Task: estimate the r2SCAN+rVV10 result for Ba3InBi3 (No. 62).
Answer: principal EFG component Vzz at the In site -3.04 ×10²¹ V/m², electric field gradient asymmetry η at the indium nucleus 0.84, size of the In NMR quadrupolar coupling CQ 56.7 MHz and highest NQR transition frequency for In 8.89 MHz

Q: What does r2SCAN+rVV10 give for Ba3SrBi6Se13 (No. 11)?
A: The principal EFG component Vzz at the Sr site is 1.74 ×10²¹ V/m², the electric field gradient asymmetry η at the strontium nucleus is 0.49, the size of the Sr NMR quadrupolar coupling CQ is 12.8 MHz and the highest NQR transition frequency for Sr is 2.10 MHz.